Calculated properties

Calculations on Ti(CH₃)Cl₃(ads) → TiCl₃(ads) + CH₃(ads) on Si-terminated TiSi₂(111) (C54 phase) precovered with 10.3×10¹⁴ Cl atoms/cm² (in-plane cell area 1.36 nm²) with rev-vdW-DF2 (remark: this method missed its lab check on clean surfaces' barriers; the layer has a lower arrangement that the search missed; the surface itself rearranges; counts from the reactant's rearranged layer; may include a further rebuilding of the surface) yield a transition-state level on the energy profile, with the gas-phase reactant as zero of 0.86 eV.